Compound; Case; Method; Shortest potassium–sulfur distance [Å]
one K atom on suspended single-layer 1H-WS₂ with two adjacent S2 double vacancies, each an empty column; where it lands; r2SCAN+rVV10; 3.41